Calculated properties

Compound	Symmetry	Method	Density of states within about 0.2 eV of the Fermi level [states/eV per atom]	Mean Fermi velocity [10⁵ m/s]
Al2CoIr	Fm-3m	r²SCAN	0.358	3.427